DFT results

Formula	Symmetry	System	Method	Remark	Surface energy γ [J m-2]
Cl2 I1 Na1 (10-10)	P63/mmc	15.2 Å film	DFT-r2SCAN	-	0.10
Bi2 Co1 In6 (10-10)	P-62m	13.8 Å film	r2SCAN+rVV10	-	0.49
Sc6Al2O	Fm-3m	(111) surface, 15.2 Å film	DFT-PBEsol	-	1.48
Cr2 Si2 Yb1 (100)	I4/mmm	5.6 Å film	DFT-r2SCAN	doubtful	1.40
Al1 Au4 (001)	P213	13.8 Å film	EAM (force field)	-	0.98
Au2 Ca1 In2 (100)	I4/mmm	4.3 Å film	DFT-PBEsol	-	0.80
Mg2 Pd1 (100)	I4/mcm	12.6 Å film	PET-OMat-S (machine-learned potential)	-	1.10
Ga1 Mg8 (001)	I4/mmm	6.6 Å film	MACE-MPA-0 (machine-learned potential)	-	0.67
Nb1 Pd8 (100)	I4/mmm	12.4 Å film	SevenNet-l3i5 (machine-learned potential)	-	1.47
Mo1 Sb1 Ti2 (110)	P4/mmm	7.2 Å film	HISS	doubtful: it includes the strain energy of another functional's geometry	1.64
Co1 Fe2 Ni2 (10-11)	R-3m	8.5 Å film	DFT-PBEsol	doubtful: the cells may differ in a second way, such as a distortion that only some of them made, so their differences needn't come from the stated change	2.77
CoPt2	I41/amd	(001) surface, 11.4 Å film	MEAM (force field)	-	2.26
Ba2GeO4	I4/mmm	(001) surface, 12.9 Å film	WC	doubtful: it includes the strain energy of another functional's geometry	0.42
Ru1 Ti4 (10-10)	R-3m	7.7 Å film	DFT-PBEsol	-	2.45
LaYSc2O6	Pmn21	(010) surface, 11.5 Å film	DFT-PBEsol	-	1.20
Co3 Mo1 Si5 (11-20)	P3m1	3.8 Å film	DFT-PBEsol	-	2.23
Pd4 Sc5 Zn1 (110)	P4/mmm	4.6 Å film	DFT-PBEsol	-	1.33
bismuth niobate (010)	C2/c	11.2 Å film	DFT-HSE06	-	0.76
O4 Pu1 Sr1 (11-20)	R-3m	5.8 Å film	LDA+U	doubtful: it includes the strain energy of another functional's geometry	1.02
Ca5Ag4Zn	P4/mmm	(110) surface, 10.3 Å film	MACE-MPA-0 (machine-learned potential)	-	0.53
As1 Cs2 Tl1 (010)	Amm2	5.6 Å film	MACE-MPA-0 (machine-learned potential)	-	0.14
As1 Nb1 O1 Y1 (100)	P4/nmm	3.9 Å film	DFT-HSE06	doubtful: it includes the strain energy of another functional's geometry	1.36
Ba1 Nb2 O8 Sn1 (100)	C2/m	4.5 Å film	r2SCAN+rVV10	-	1.63
Al3 Au1 Ir2 Zr3 (10-10)	P-62m	12.6 Å film	DFT-r2SCAN	-	2.20